DFT results

| Compound | Symmetry | System | Method | Result |
|---|---|---|---|---|
| orthorhombic perovskite KNbO₃ | - | Cs_K defect, 1/6 substitution | DFT (r2SCAN) | lattice parameter a 3.972 Å; b-axis length 5.782 Å; unit-cell parameter c 5.823 Å; average distance from the impurity site to the 12 nearest atoms 2.920 Å; change in average atomic volume 2.760 % |
| Mg₃Rh₂Sc₃ | P6̄2m, No. 189 | Lu_Sc defect, 1/9 substitution | DFT (r2SCAN) | lattice parameter a 7.548 Å; unit-cell parameter c 3.246 Å; average distance from the impurity site to the 12 nearest atoms 3.082 Å; change in average atomic volume 1.065 % |
| Cd6HgSe7 | R3m | Mg substituting for Cd (site 4 of 6), 1 in 18 | hybrid DFT (HSE06) | lattice parameter a 4.343 Å; unit-cell parameter c 74.39 Å; average distance from the impurity site to the 4 nearest atoms 2.591 Å; change in average atomic volume -0.447 % |
| MoIr3 | P63/mmc | Y substituting for Ir, 1 in 18 | DFT (r2SCAN) | lattice parameter a 5.549 Å; unit-cell parameter c 4.439 Å; average distance from the impurity site to the 12 nearest atoms 2.825 Å; change in average atomic volume 2.861 % |
| Au₂SnU | R3̄m, No. 166 | As_Sn defect, 1/8 substitution | DFT (PBEsol) | lattice parameter a 4.907 Å; unit-cell parameter c 11.98 Å; average distance from the impurity site to the 8 nearest atoms 3.033 Å; change in average atomic volume -0.510 % |
| AgAuMg₂ | P4/mmm, No. 123 | Ca_Mg defect, 1/16 substitution | DFT (r2SCAN) | lattice parameter a 4.637 Å; unit-cell parameter c 3.369 Å; average distance from the impurity site to the 8 nearest atoms 2.974 Å; change in average atomic volume 2.281 % |
| MoSe₈Ti₂Zr | - | two-dimensional crystal | DFT (r2SCAN) | lattice parameter a 6.225 Å; b-axis length 7.201 Å; vertical height h between the lowest and highest atoms 3.152 Å |
| RbTlIn2I4 | P2/m | - | DFT (PBEsol) | lattice parameter a 8.519 Å; b-axis length 4.914 Å; unit-cell parameter c 8.524 Å; density 5.067 g/cc; mean nearest-neighbour distance 3.442 Å; β angle of the conventional unit cell 109.4 ° |